Compound, System, Functional, Remark, Magnetization inside the outgoing fragment's atomic spheres at 14.04 fs [μB], Magnetization inside the outgoing fragment's atomic spheres at 28.33 fs [μB], Magnetization inside the outgoing fragment's atomic spheres at 44.14 fs [μB], Magnetization inside the outgoing fragment's atomic spheres at 64.76 fs [μB], Magnetization inside the outgoing fragment's atomic spheres at 88.76 fs [μB], Magnetization inside the outgoing fragment's atomic spheres at 115.76 fs [μB]
"F-modified a-InGaZnO4 (O → 2 F, 3.4 per nm²), initially bare", "recoil ejection of ZnF from the surface, kick along the outward normal to the group ZnF as a whole with ligands that it shared with its neighbours, which has 2 Zn-O, 2 Zn-F and 1 F-Ga bonds to the surface and whose Zn lies 1.20 Å below the highest atom, 1.16 nm² cell at 0 K, one trajectory after a recoil of 7.585 eV, the departing fragment being the kicked atoms with any ligands that hung on them, less any that have broken away", r2SCAN molecular dynamics, "may be off, as the trajectory didn't conserve energy well; a learned potential made the glass", 0.00, 0.00, 0.00, 0.00, 0.00, 0.00